Simulation summary

[Boltzmann equation in r2SCAN, with Mg's mass set to 65.4] Zn2MgO3 (Cmc2_1), temperature: 300, mass of: Mg, mass: 65.4: share of κ_lat due to interband phonon tunnelling at room temperature (r2SCAN, Boltzmann equation, mass substitution on one element) = 0.85 %, Γ_4ph/Γ_total of heat-carrying phonons at room temperature (r2SCAN, BTE, mass of one element changed) = 9.6 %, mean free path above which phonons carry half of the heat at room temperature (Boltzmann transport equation, r²SCAN, altered mass for one element) = 125.1 nm, lattice thermal conductivity along the a axis at room temperature from the Boltzmann transport equation in r2SCAN with the atomic mass of one element changed = 40.87 W/(m·K), b-axis lattice thermal conductivity at room temperature (BTE, r2SCAN) with the atomic mass of one element changed = 40.25 W/(m·K), c-axis lattice thermal conductivity at room temperature from the Boltzmann transport equation in r2SCAN with the atomic mass of one element altered = 49.62 W/(m·K)
[Boltzmann equation in r2SCAN, with Zn's mass set to 10.8] ZnB2O4 (I-4), temperature: 300, mass of: Zn, mass: 10.8: share of κ_lat due to interband phonon tunnelling at room temperature (r2SCAN, Boltzmann equation, mass substitution on one element) = 0.34 %, Γ_4ph/Γ_total of heat-carrying phonons at room temperature (r2SCAN, BTE, mass of one element changed) = 3.1 %, mean free path above which phonons carry half of the heat at room temperature (Boltzmann transport equation, r²SCAN, altered mass for one element) = 109.6 nm, lattice thermal conductivity along the a axis at room temperature from the Boltzmann transport equation in r2SCAN with the atomic mass of one element changed = 56.44 W/(m·K), b-axis lattice thermal conductivity at room temperature (BTE, r2SCAN) with the atomic mass of one element changed = 56.44 W/(m·K), c-axis lattice thermal conductivity at room temperature from the Boltzmann transport equation in r2SCAN with the atomic mass of one element altered = 55.86 W/(m·K)
[Boltzmann equation in r2SCAN, with Mo's mass set to 183.8] MoAlO4 (C2/m), temperature: 300, mass of: Mo, mass: 183.8: share of κ_lat due to interband phonon tunnelling at room temperature (r2SCAN, Boltzmann equation, mass substitution on one element) = 2.23 %, Γ_4ph/Γ_total of heat-carrying phonons at room temperature (r2SCAN, BTE, mass of one element changed) = 2.8 %, mean free path above which phonons carry half of the heat at room temperature (Boltzmann transport equation, r²SCAN, altered mass for one element) = 54.1 nm, lattice thermal conductivity along the a axis at room temperature from the Boltzmann transport equation in r2SCAN with the atomic mass of one element changed = 19.48 W/(m·K), b-axis lattice thermal conductivity at room temperature (BTE, r2SCAN) with the atomic mass of one element changed = 34.91 W/(m·K), c-axis lattice thermal conductivity at room temperature from the Boltzmann transport equation in r2SCAN with the atomic mass of one element altered = 20.49 W/(m·K)
[Boltzmann equation in r2SCAN, with V's mass set to 181] sulvanite-type Cu3VTe4 (P-43m), temperature: 300, mass of: V, mass: 181.0: share of κ_lat due to interband phonon tunnelling at room temperature (r2SCAN, Boltzmann equation, mass substitution on one element) = 0.82 %, Γ_4ph/Γ_total of heat-carrying phonons at room temperature (r2SCAN, BTE, mass of one element changed) = 9.0 %, mean free path above which phonons carry half of the heat at room temperature (Boltzmann transport equation, r²SCAN, altered mass for one element) = 118.9 nm, lattice thermal conductivity along the a axis at room temperature from the Boltzmann transport equation in r2SCAN with the atomic mass of one element changed = 5.79 W/(m·K), b-axis lattice thermal conductivity at room temperature (BTE, r2SCAN) with the atomic mass of one element changed = 5.79 W/(m·K), c-axis lattice thermal conductivity at room temperature from the Boltzmann transport equation in r2SCAN with the atomic mass of one element altered = 5.79 W/(m·K)
[Boltzmann equation in r2SCAN, with Ga's mass set to 102.9] Rh5Ga3O12 (R3), temperature: 300, mass of: Ga, mass: 102.9: share of κ_lat due to interband phonon tunnelling at room temperature (r2SCAN, Boltzmann equation, mass substitution on one element) = 1.42 %, Γ_4ph/Γ_total of heat-carrying phonons at room temperature (r2SCAN, BTE, mass of one element changed) = 4.1 %, mean free path above which phonons carry half of the heat at room temperature (Boltzmann transport equation, r²SCAN, altered mass for one element) = 155.8 nm, lattice thermal conductivity along the a axis at room temperature from the Boltzmann transport equation in r2SCAN with the atomic mass of one element changed = 21.56 W/(m·K), b-axis lattice thermal conductivity at room temperature (BTE, r2SCAN) with the atomic mass of one element changed = 21.56 W/(m·K), c-axis lattice thermal conductivity at room temperature from the Boltzmann transport equation in r2SCAN with the atomic mass of one element altered = 21.81 W/(m·K)
[Boltzmann equation in r2SCAN, with Se's mass set to 27] Al2SeO6 (P4_2/mnm), temperature: 300, grain: 20, mass of: Se, mass: 27.0: share of κ_lat due to interband phonon tunnelling at room temperature (r2SCAN, Boltzmann equation, mass substitution on one element) = 1.41 %, Γ_4ph/Γ_total of heat-carrying phonons at room temperature (r2SCAN, BTE, mass of one element changed) = 2.6 %, mean free path above which phonons carry half of the heat at room temperature (Boltzmann transport equation, r²SCAN, altered mass for one element) = 57.4 nm, lattice thermal conductivity along the a axis at room temperature from the Boltzmann transport equation in r2SCAN with the atomic mass of one element changed = 43.47 W/(m·K), b-axis lattice thermal conductivity at room temperature (BTE, r2SCAN) with the atomic mass of one element changed = 43.47 W/(m·K), c-axis lattice thermal conductivity at room temperature from the Boltzmann transport equation in r2SCAN with the atomic mass of one element altered = 56.69 W/(m·K)
[Boltzmann equation in r2SCAN+rVV10, with Cs's mass set to 10] Cs2Ag2Cu2TaVTe8 (P2), temperature: 300, mass of: Cs, mass: 10.0: share of κ_lat due to interband phonon tunnelling at room temperature (r2SCAN, Boltzmann equation, mass substitution on one element) = 4.95 %, Γ_4ph/Γ_total of heat-carrying phonons at room temperature (r2SCAN, BTE, mass of one element changed) = 16.0 %, mean free path above which phonons carry half of the heat at room temperature (Boltzmann transport equation, r²SCAN, altered mass for one element) = 25.8 nm, lattice thermal conductivity along the a axis at room temperature from the Boltzmann transport equation in r2SCAN with the atomic mass of one element changed = 1.69 W/(m·K), b-axis lattice thermal conductivity at room temperature (BTE, r2SCAN) with the atomic mass of one element changed = 1.46 W/(m·K), c-axis lattice thermal conductivity at room temperature from the Boltzmann transport equation in r2SCAN with the atomic mass of one element altered = 0.41 W/(m·K)
[Boltzmann equation in r2SCAN, with Ca's mass set to 173] WTa2Dy2CaN6 (Cmcm), temperature: 300, mass of: Ca, mass: 173.0: share of κ_lat due to interband phonon tunnelling at room temperature (r2SCAN, Boltzmann equation, mass substitution on one element) = 0.88 %, Γ_4ph/Γ_total of heat-carrying phonons at room temperature (r2SCAN, BTE, mass of one element changed) = 5.4 %, mean free path above which phonons carry half of the heat at room temperature (Boltzmann transport equation, r²SCAN, altered mass for one element) = 90.9 nm, lattice thermal conductivity along the a axis at room temperature from the Boltzmann transport equation in r2SCAN with the atomic mass of one element changed = 37.01 W/(m·K), b-axis lattice thermal conductivity at room temperature (BTE, r2SCAN) with the atomic mass of one element changed = 38.93 W/(m·K), c-axis lattice thermal conductivity at room temperature from the Boltzmann transport equation in r2SCAN with the atomic mass of one element altered = 25.34 W/(m·K)
[Boltzmann equation in r2SCAN+rVV10, with K's mass set to 132.9] Bi4SnK8 (Fd-3m), temperature: 300, mass of: K, mass: 132.9: share of κ_lat due to interband phonon tunnelling at room temperature (r2SCAN, Boltzmann equation, mass substitution on one element) = 19.02 %, Γ_4ph/Γ_total of heat-carrying phonons at room temperature (r2SCAN, BTE, mass of one element changed) = 7.6 %, mean free path above which phonons carry half of the heat at room temperature (Boltzmann transport equation, r²SCAN, altered mass for one element) = 28.2 nm, lattice thermal conductivity along the a axis at room temperature from the Boltzmann transport equation in r2SCAN with the atomic mass of one element changed = 0.47 W/(m·K), b-axis lattice thermal conductivity at room temperature (BTE, r2SCAN) with the atomic mass of one element changed = 0.47 W/(m·K), c-axis lattice thermal conductivity at room temperature from the Boltzmann transport equation in r2SCAN with the atomic mass of one element altered = 0.47 W/(m·K)
[Boltzmann equation in r2SCAN+rVV10, with Rb's mass set to 132.9] CsRb2VTe4 (Pnma), temperature: 300, mass of: Rb, mass: 132.9: share of κ_lat due to interband phonon tunnelling at room temperature (r2SCAN, Boltzmann equation, mass substitution on one element) = 40.00 %, Γ_4ph/Γ_total of heat-carrying phonons at room temperature (r2SCAN, BTE, mass of one element changed) = 14.0 %, mean free path above which phonons carry half of the heat at room temperature (Boltzmann transport equation, r²SCAN, altered mass for one element) = 10.0 nm, lattice thermal conductivity along the a axis at room temperature from the Boltzmann transport equation in r2SCAN with the atomic mass of one element changed = 0.25 W/(m·K), b-axis lattice thermal conductivity at room temperature (BTE, r2SCAN) with the atomic mass of one element changed = 0.27 W/(m·K), c-axis lattice thermal conductivity at room temperature from the Boltzmann transport equation in r2SCAN with the atomic mass of one element altered = 0.26 W/(m·K)
[Boltzmann equation in r2SCAN, with Hg's mass set to 112.4] HgCdTe2 (I-42d), temperature: 300, mass of: Hg, mass: 112.4: share of κ_lat due to interband phonon tunnelling at room temperature (r2SCAN, Boltzmann equation, mass substitution on one element) = 9.55 %, Γ_4ph/Γ_total of heat-carrying phonons at room temperature (r2SCAN, BTE, mass of one element changed) = 36.4 %, mean free path above which phonons carry half of the heat at room temperature (Boltzmann transport equation, r²SCAN, altered mass for one element) = 38.4 nm, lattice thermal conductivity along the a axis at room temperature from the Boltzmann transport equation in r2SCAN with the atomic mass of one element changed = 1.21 W/(m·K), b-axis lattice thermal conductivity at room temperature (BTE, r2SCAN) with the atomic mass of one element changed = 1.21 W/(m·K), c-axis lattice thermal conductivity at room temperature from the Boltzmann transport equation in r2SCAN with the atomic mass of one element altered = 1.40 W/(m·K)
[Boltzmann equation in r2SCAN, with Li's mass set to 2] LiB3O5 (P21), temperature: 300, mass of: Li, mass: 2.0: share of κ_lat due to interband phonon tunnelling at room temperature (r2SCAN, Boltzmann equation, mass substitution on one element) = 15.00 %, Γ_4ph/Γ_total of heat-carrying phonons at room temperature (r2SCAN, BTE, mass of one element changed) = 11.0 %, mean free path above which phonons carry half of the heat at room temperature (Boltzmann transport equation, r²SCAN, altered mass for one element) = 45.9 nm, lattice thermal conductivity along the a axis at room temperature from the Boltzmann transport equation in r2SCAN with the atomic mass of one element changed = 8.58 W/(m·K), b-axis lattice thermal conductivity at room temperature (BTE, r2SCAN) with the atomic mass of one element changed = 8.27 W/(m·K), c-axis lattice thermal conductivity at room temperature from the Boltzmann transport equation in r2SCAN with the atomic mass of one element altered = 4.20 W/(m·K)